Simulation summary

RhCo6Al [P-6m2] | PBEsol | E_form -0.07 eV per atom
Eu2O2Te [No. 164] | PBEsol | E_form -2.59 eV per atom
Ta5V2 [No. 166] | PET-OMat-S (machine-learned potential) | E_form 0.04 eV per atom
TiPtTe4 [P-3m1] | BEEF-vdW (remark: doubtful: it includes the strain energy of another functional's geometry) | E_form -0.48 eV per atom
Rb3TaTe4 [No. 217] | HSE06 | E_form -0.90 eV per atom
Pb4ZnSe5 [R-3m] | PET-MAD-S 1.6 (machine-learned potential) | E_form -0.62 eV per atom
Zr2Ir2Zn [No. 127] | PBEsol | E_form -0.59 eV per atom
BiCsSe2 [No. 166] | SCAN+rVV10 | E_form -0.82 eV per atom
La2MnIr3As4 [No. 115] | PBEsol | E_form -0.79 eV per atom
Sc2GeI2 [No. 166] | rev-vdW-DF2 | E_form -1.31 eV per atom
PtPd2Se6 [No. 12] | optB88-vdW (remark: doubtful: it includes the strain energy of another functional's geometry) | E_form -0.28 eV per atom
MnBSi [No. 11] | HSE06 | E_form 0.21 eV per atom